indium (In), (001)-oriented film, t ≈ 11 Å, outermost In atoms replaced with Al by PBEsol => ⟨dNN⟩ 3.124 Å, distance between the outermost atomic planes 8.637 Å, nearest-neighbour distance from a substitution site to the rest of the slab 3.065 Å
RuNiSi2 (Pmn21), (010) surface, 5.5 Å film by PBE => ⟨dNN⟩ 2.331 Å, film thickness (nucleus to nucleus) 4.514 Å, minimum interatomic distance 2.306 Å
(010)-oriented MnP-type platinum silicide surface, slab thickness = 5.4 Å by PBEsol => ⟨dNN⟩ 2.374 Å, film thickness (nucleus to nucleus) 3.493 Å, minimum interatomic distance 2.358 Å
(11-20)-oriented CdInAlO4 surface (#160), slab thickness = 5.0 Å by PBE => ⟨dNN⟩ 1.955 Å, film thickness (nucleus to nucleus) 3.940 Å, minimum interatomic distance 1.776 Å
CoFe (Imma), (001) surface, 4.0 Å film by PBE => ⟨dNN⟩ 2.371 Å, film thickness (nucleus to nucleus) 2.009 Å, minimum interatomic distance 2.371 Å
(100)-oriented rutile-type zirconia surface, slab thickness = 7.4 Å by PBE => ⟨dNN⟩ 2.027 Å, film thickness (nucleus to nucleus) 6.886 Å, minimum interatomic distance 2.001 Å
LaMn2Si2 (I4/mmm), (101) surface, 11.1 Å film by PBEsol => ⟨dNN⟩ 2.471 Å, film thickness (nucleus to nucleus) 10.05 Å, minimum interatomic distance 2.294 Å
(100)-oriented CuBiOTe surface (#129), slab thickness = 8.1 Å by PBE => ⟨dNN⟩ 2.351 Å, film thickness (nucleus to nucleus) 6.339 Å, minimum interatomic distance 2.128 Å